disordered RuO2 layer on Ru(0001), with 3.8 OH per nm² (a model of ruthenium's native oxide) versus amorphous SiO2 with 4.1 OH per nm², initial uptake of tricarbonyl(trimethylenemethane)ruthenium after the inhibitor (dimethylamino)trimethylsilane (100 Pa; a layer with a one-molecule gap in each cell wherever it stays), precursor at 10 Pa by transition-state theory on rev-vdW-DF2//r2SCAN+rVV10 (no better than guessing on published processes) (remark: this method missed its lab check on sticking probabilities; first steps on ideal surfaces, not a film's selectivity; one patch of a glass that a learned potential made; the reference surface relaxed to a lower form; the slab has a lower form; this approach missed its lab check on selectivity; uptake on SiO2 is rough; uptake on oxidised Ru is rough) => decimal log of the ratio of uptake rates on oxidized Ru and on SiO₂ at 150 °C 3.9